| crystal | symmetry | case | method | result |
|---|---|---|---|---|
| NiNb2S6 | C2/m | neutral S interstitial, 27-atom cell, from the pure elements | r2SCAN+rVV10 | defect formation enthalpy ΔHf 1.04 eV |
| (11-20)-oriented trigonal Na2CdSTe surface | P3m1, no. 156 | 4.6 Å slab | N12-SX | ionization potential 4.75 eV |